Simulation summary

W substituting for Al at the (211) twin boundary in θ-CuAl2, one solute atom per 0.74 nm² / PBEsol (remark: not checked against measurements) / segregation energy from a substitutional site in bulk CuAl2 (negative if bound) (most stable site): -0.79 eV